With PBE, we obtain for In2Al2AsSb3 in Pmm2 (remark: doubtful: it includes the strain energy of another functional's geometry) a formation energy from the elements of -0.16 eV/atom.

With PBE, we obtain for InGaAsSb in R3m, No. 160 (remark: without LO-TO splitting) an ω_max(Γ) of 229 cm⁻¹.